Computed values

TaPd2Cu (P4/mmm), (110) surface, 10.0 Å film by HSE -> DOS within ~0.2 eV of E$_F$ 0.443 states/eV per atom